PET-OMat-S (machine-learned potential) gives monoclinic In2S2Se (C2, no. 5) a softest optical mode frequency at q = 0 (negative if unstable) of 47.73 cm⁻¹.
PBEsol gives monoclinic ScInN2 (C2/m, no. 12) a softest optical mode frequency at q = 0 (negative if unstable) of 124.3 cm⁻¹.
PET-OMat-S (machine-learned potential) gives orthorhombic HfTiGe2Si2 (F222, no. 22) a softest optical mode frequency at q = 0 (negative if unstable) of 104.0 cm⁻¹.
PET-OMat-S (machine-learned potential) gives orthorhombic TiWGe2Si2 (F222, no. 22) a softest optical mode frequency at q = 0 (negative if unstable) of 104.8 cm⁻¹.